Simulation summary

compound  symmetry  theory  remark  result
rhombohedral IrGa  R-3m  SCAN  doubtful: it includes the strain energy of another functional's geometry  energy relative to the Pnma phase 65.69 meV per atom
hexagonal Sr2NiCuAs2  P-6m2  MACE-MPA-0 (machine-learned potential)  without LO-TO splitting  highest optical phonon frequency at Γ 207 cm^-1